Simulation summary

When the (010) facet of BaAg2SnS4 (I222, orthorhombic) (3.6 Å film) is calculated with WC (remark: doubtful: it includes the strain energy of another functional's geometry), the surface energy is 0.3 J/m2.